GaP (space group R-3m, rhombohedral), neutral point defect $\mathrm{Ga_{i}}$, supercell of 28 atoms, under gallium-rich conditions / SevenNet-0 (machine-learned potential) / defect formation enthalpy ΔH$_{f}$ 1.32 eV
TiReFeCo (space group P4mm), (110) surface, 4.2 Å film / DFT (LDA) / mean nearest-neighbor separation 2.380 Å / slab thickness between the outermost nuclei 2.431 Å / separation of the closest pair of atoms 2.369 Å
RbAgF3 (space group I4/mcm), Ba substituting for Rb, 1 in 6 / PET-OMat-S (machine-learned potential) / substitution energy E$_{sub}$ -3.84 eV
Bi$_{2}$Mg$_{2}$Ca (space group P-3m1, trigonal) / PET-OMAD-S (machine-learned potential) / formation energy per atom -0.58 eV atom⁻¹
VMnO$_{4}$ (space group Cmmm, orthorhombic), (100) slab, 6.3 Å thin film / DFT-PBEsol / mean nearest-neighbor separation 1.802 Å / slab thickness between the outermost nuclei 5.871 Å / separation of the closest pair of atoms 1.719 Å
Zn$_{2}$MgTe$_{3}$ (space group Cm, monoclinic), neutral point defect $\mathrm{V_{Te}}$ (site 1 of 6), 36-atom simulation cell, with respect to the elemental phases / r2SCAN+D3(BJ) (remark: doubtful: it includes the strain energy of another functional's geometry) / defect formation enthalpy ΔH$_{f}$ 3.68 eV
PtSnS$_{2}$Se$_{2}$ (space group Pm, monoclinic), 2D sheet, 2-layer stack / vdW-DF-cx (remark: doubtful) / electron affinity (EA) 5.23 eV
AlScYN$_{3}$ (space group P1, triclinic), point defect $\mathrm{Ti_{Sc}}$ (site 2 of 2), 1 out of 4 / DFT-r2SCAN / substitution energy E$_{sub}$ 0.81 eV
In3AlP4 (space group Pmm2), neutral Al-on-In antisite (site 1 of 2), 32-atom cell, from the pure elements / DFT-PBE / defect formation enthalpy ΔH$_{f}$ -0.73 eV
Co$_{6}$NbTa (space group P-6m2, hexagonal), neutral point defect $\mathrm{V_{Co}}$ (site 2 of 2), 24-atom simulation cell, with respect to the elemental phases / PET-OMat-S (machine-learned potential) / defect formation enthalpy ΔH$_{f}$ 1.85 eV
AlGaCu$_{2}$O$_{4}$ (space group C2/m, monoclinic), (010) slab, 4.4 Å thin film / MACE-MPA-0 (machine-learned potential) / γ$_{surf}$ 1.14 J/m²
AlInN$_{2}$ (space group R3m, rhombohedral), point defect $\mathrm{Pb_{Al}}$, 1 out of 7 / HSEsol (remark: doubtful: the moment doesn't fit the electron count, so bands are partly filled on this k-mesh) / calculated width of the largest electronic gap close to E$_{F}$ 0.674 eV / calculated occupied-unoccupied gap 0.000 eV / net spin magnetisation per cell 0.750 Bohr magnetons / largest local spin magnetic moment μ$_{spin}$ 0.144 Bohr magnetons [measured: Al0.5In0.5N (alloy, wurtzite, P63mc): optical gap = 2.56 eV (film, sputtered on sapphire, degenerate n-type 10^20-10^21 cm-3, Burstein-Moss shifted)]
InCo$_{2}$Sb (space group P2$_{1}$, monoclinic) / PET-OMat-S (machine-learned potential) (remark: without LO-TO splitting) / ω$_{max}$(Γ) 228 1/cm
PbAl$_{5}$Ba$_{5}$ (space group P-6m2, hexagonal), point defect $\mathrm{Zn_{Al}}$ (3-fold site), 1 out of 15 / DFT-r2SCAN (remark: doubtful: the cells may differ in a second way, such as a distortion that only some of them made, so their differences needn't come from the stated change) / D(E) averaged from about 0.4 eV below to about 0.4 eV above E$_{F}$ 0.386 states/eV per atom
SnSi7C8 (space group Pm), N substituting for C (site 2 of 8), 6.25% N / DFT-r2SCAN / lattice parameter a 5.444 Å / lattice parameter b 3.133 Å / c-axis lattice parameter 10.24 Å / mean dopant–neighbour distance over the 4 closest atoms 1.920 Å / relative change in volume per atom -0.602 %
VNbO$_{5}$ (space group Cm, monoclinic), (010) slab, 7.5 Å thin film / DFT-PBE / electron affinity (EA) 4.98 eV
HfSiC$_{2}$ (space group R3m, rhombohedral) / DFT-PBE / V/N 13.4 Å³/atom
zincblende AlP / AM05 / V/N 20.7 Å³/atom
ThCr2Si2-type Ru$_{2}$BaAs$_{2}$, (101) slab, 11.9 Å thin film / DFT-r2SCAN (remark: doubtful: it includes the strain energy of another functional's geometry) / γ$_{surf}$ 1.32 J/m²
In5AlP4As2 (space group Cm) / DFT-PBE / lattice parameter a 15.59 Å / lattice parameter b 4.203 Å / c-axis lattice parameter 10.03 Å
FeB-type TiSi, point defect $\mathrm{Hf_{Ti}}$, 1 out of 16 / DFT-PBE / D(E) averaged from about 0.4 eV below to about 0.4 eV above E$_{F}$ 0.417 states/eV per atom
alpha-Ca, (110) slab, 5.8 Å thin film / DFT-PBEsol / γ$_{surf}$ 0.59 J/m²
NiPtCo (space group P3m1, trigonal) / DFT-PBEsol / D(E) averaged from about 0.2 eV below to about 0.2 eV above E$_{F}$ 1.137 states/eV per atom / mean Fermi velocity ⟨v$_{F}$⟩ 3.369 10⁵ m/s / spin polarization ratio near the Fermi energy -69.83 % / largest local spin magnetic moment μ$_{spin}$ 1.884 Bohr magnetons / Voigt–Reuss–Hill shear modulus 115.6 GPa / E$_{VRH}$ 300.1 GPa
Na3SbS4 (space group I-43m), (001) surface, 17.8 Å film / DFT-PBEsol / calculated lowest direct bandgap 1.929 eV